DFT results

- Se47Si24Te (space group #1): rev-vdW-DF2 crystal density 3.73 g/cm^3, decomposition energy (negative if stable) 19 meV per atom
- AgHg2GaTe4 (space group I-42m): r2SCAN+rVV10 crystal density 6.98 g/cm^3, decomposition energy (negative if stable) 3 meV per atom, cohesive energy per atom 2.44 eV per atom
- Ta2NbIr (space group Fm-3m): r²SCAN crystal density 16.14 g/cm^3, decomposition energy (negative if stable) 80 meV per atom, cohesive energy per atom 7.77 eV per atom, electronic DOS g(E_F) 0.27 per eV per atom
- Hf4NiN2 (space group Cmcm): r²SCAN crystal density 13.17 g/cm^3, decomposition energy (negative if stable) 0 meV per atom, cohesive energy per atom 6.99 eV per atom, electronic DOS g(E_F) 0.48 per eV per atom
- O6Si2Ti (space group #15): r2SCAN+rVV10 crystal density 2.78 g/cm^3, decomposition energy (negative if stable) 65 meV per atom, cohesive energy per atom 6.59 eV per atom
- LaPd2Au (space group P4/mmm): r²SCAN crystal density 11.65 g/cm^3, decomposition energy (negative if stable) 77 meV per atom, cohesive energy per atom 4.62 eV per atom, electronic DOS g(E_F) 0.23 per eV per atom
- Rh4ScSi2 (space group #136): r²SCAN crystal density 8.19 g/cm^3, cohesive energy per atom 5.89 eV per atom, electronic DOS g(E_F) 0.419 per eV per atom
- Au3InSb2 (space group Cmcm): r2SCAN+rVV10 crystal density 11.46 g/cm^3, decomposition energy (negative if stable) 36 meV per atom, cohesive energy per atom 3.36 eV per atom, electronic DOS g(E_F) 0.33 per eV per atom